Calculated properties

r2SCAN+rVV10 predicts that Cs2AgInCl6 double perovskite (Fm-3m) has a net spin moment of 0.00 μB per atom.
r2SCAN predicts that Pd5Pb (R-3m) has a net spin moment of 0.00 μB per atom.
r2SCAN predicts that ZnSc3GaAl2O10 (P2/m) has a net spin moment of 0.00 μB per atom.
r2SCAN predicts that Rh7PdZn6Te (Pmm2) has a net spin moment of 0.00 μB per atom.